{"compound": "hexagonal BN", "system": "defect pair of a missing B atom and the H interstitial, at the measured lattice, charge -1, spin 1/2, about C2v symmetry, nucleus: B with 3 N at 1.39 to 1.47 Å, 1.39 Å from the atom with the most spin, mean of 2 alike", "method": "DD-PBE0 on HSE06 geometries", "isotropic ¹¹B hyperfine coupling a [MHz]": -9.46, "axial ¹¹B hyperfine coupling b (A∥ = a + 2b) [MHz]": 3.24, "quadrupole coupling eQVzz/h of ¹¹B [MHz]": 3.62, "net spin on the atom (in its Voronoi cell) [electrons]": -0.005}